* ordered Ge₀.₂Si₀.₈ (space group I-4m2): HSE06 hybrid DFT computed lowest direct band-gap energy E_dir 1.118 eV
* NaYbSe₂ (space group P6₃/mmc): ωB97X (remark: 4f levels left out) computed lowest direct band-gap energy E_dir 8.083 eV
* Ba₃SiS₄O (space group R3m), at a pressure of 1 GPa: HSE06 hybrid DFT computed lowest direct band-gap energy E_dir 3.886 eV
* SrAl₂P₂ (space group P6₃/mmc): HSE06 hybrid DFT computed lowest direct band-gap energy E_dir 2.015 eV, median optical transition energy 4.629 eV
* B6AlPSb6 (space group Imm2): HISS computed lowest direct band-gap energy E_dir 1.743 eV
* Bi₆TeO₁₂ (space group R-3): DD-RSH-CAM computed lowest direct band-gap energy E_dir 4.216 eV
* C₆H₇N₃OS (space group P2₁/c), at a pressure of 2 GPa: DD-r2SCANH computed lowest direct band-gap energy E_dir 4.354 eV
* TeO3 (space group R-3c), +4.5% shear strain between [1-100] and [11-20]: r2SCAN meta-GGA computed lowest direct band-gap energy E_dir 1.951 eV
* MgCdZn2S4 (space group I-42m), +1.5% biaxial strain in the (001) plane: r2SCANh computed lowest direct band-gap energy E_dir 3.122 eV
* CuH₂OCl (space group Pmma): DD-PBE0 computed lowest direct band-gap energy E_dir 3.622 eV
* HgSb₂SeSCl₂ (space group Cm), biaxial ε∥ = -1%, (100) plane: rSCAN computed lowest direct band-gap energy E_dir 1.509 eV
* cinnabar CdTe (space group P3₁21), +3% shear, axes [11-20] and [1-100]: HSE06 hybrid DFT computed lowest direct band-gap energy E_dir 1.100 eV; vs lab value: unstrained CdTe (β, F-43m): band gap 1.44 eV (300 K)